PBEsol ΔSCF on r2SCAN+rVV10 geometries gives a surface Ru atom (bonded to 9 Ru, and to N of the adsorbate; 0.1 Å above the adsorbate-free surface's top heavy atom; one of 2 alike) beside intact adsorbed Zr(NMe2)4 on adsorbate-free Ru (0001) facet (surface concentration Γ = 0.99 nm⁻²) (remark: its lab check passed, but had no case like this) a core-level Ru 3d5/2 binding energy (from the Fermi level, calibrated to one measured line) of 279.81 eV and a core-level Ru 3d5/2 binding-energy shift (relative to the substrate's own line) of -0.18 eV.